Computed values

* Ta2O5 [Cmmm], -1% biaxial strain in the (010) plane: DFT (LDA) largest Ta–ligand distance in the first coordination shell 2.194 Å, relative change in the (010) interplanar spacing 0.634 %